With GAM, we obtain for 1T-TiSe2 (No. 164) (pressure: 4 GPa, input structure: P-3c1) (remark: doubtful: it includes the strain energy of another functional's geometry) an enthalpy relative to the R-3m phase of -25.07 meV per atom.